Calculated properties

AlHf$_4$N$_3$ (P6$_3$/mmc, hexagonal) was studied in r2SCAN, where its energy width of the hyperbolic regime equals 0.00 eV, its C* equals 5, its CIELAB lightness equals 84, its a* equals -4, its yellowness (b*) equals 3 and its lowest of the three principal plasma energies equals 2.91 eV.

SrMg$_2$Zn$_4$ (Immm, orthorhombic) was studied in r2SCAN, where its energy width of the hyperbolic regime equals 0.00 eV, its C* equals 3, its CIELAB lightness equals 88.4, its a* equals 2, its yellowness (b*) equals -2 and its lowest of the three principal plasma energies equals 3.39 eV.

γ''-NbNi3 (I4/mmm) was studied in r2SCAN, where its energy width of the hyperbolic regime equals 0.00 eV, its C* equals 2, its CIELAB lightness equals 82, its a* equals -1, its yellowness (b*) equals -2 and its lowest of the three principal plasma energies equals 3.54 eV.

Within r2SCAN, TiV2Mn (Immm) is found to have an energy width of the hyperbolic regime of 0.00 eV, a C* of 1, a CIELAB lightness of 81.4, an a* of 0.00, a yellowness (b*) of -1 and a lowest of the three principal plasma energies of 4.21 eV.